Calculations on the V2WMo2(0001) surface in R-3m, No. 166 (4.4 Å film) with MS-B86bl yield a work function Φ of 3.47 eV.
Calculations on the Ba3Sr3Ca(0001) surface in P6_3/m, No. 176 (10.3 Å film) with PBEsol yield a work function Φ of 2.52 eV.
Calculations on the MgAu4Zn2Al(10-10) surface in R-3m, No. 166 (6.5 Å film) with PBEsol+D3(BJ) yield a work function Φ of 4.40 eV.
Calculations on the Sc3Zn2Ga(11-20) surface in P-3m1, No. 164 (7.0 Å film) with HSE06 yield a work function Φ of 3.99 eV.
Calculations on the BaPd2Ge(11-20) surface in R-3m, No. 166 (13.1 Å film) with PBEsol yield a work function Φ of 3.24 eV.
Calculations on the (100) surface of RuNiGeSi in P21 (13.9 Å film) with r²SCAN yield a work function Φ of 4.28 eV.
Calculations on a film, in (0001) orientation, of Mn2Bi3 (about 9 Å thick) with AM05 yield a work function Φ of 3.47 eV.
Calculations on the CaLa2Ru(100) surface in C2/m, No. 12 (12.6 Å film) with HSE06 yield a work function Φ of 2.66 eV.
With SG4, we obtain for the PtNiZn3(001) surface in C2/c, No. 15 (6.4 Å film) a work function Φ of 4.71 eV.
With PBEsol, we obtain for the Sc4Ir2Rh(0001) surface in R-3m, No. 166 (21.9 Å film) a work function Φ of 2.87 eV.
With SOGGA, we obtain for a neutral zinc monovacancy (V_Zn) in a sheet of SnZnSeTe (36-atom cell) (remark: doubtful) a work function Φ of 5.78 eV.
With r²SCAN, we obtain for the (110) surface of Ta4WCr in P4/mmm (6.7 Å film) a work function Φ of 4.77 eV.